DFT results

Ti2GeO (R3m); MACE-MPA-0 (machine-learned potential) (remark: doubtful: it relaxed to a cell whose proportions differ from the given one's by over 8%); volume 12.7 Å³ per atom
La4Se3O4 (Amm2, #38), (010) biaxial strain, ε = -2.4%; PBEsol; mean in-plane stress, positive in tension -3.919 GPa
intermetallic Li2BaMg2Ga2 (R-3m, #166); HSE06; calculated band gap 0.00 eV
TaRuN2 (Pmm2); HSE06; calculated band gap 0.00 eV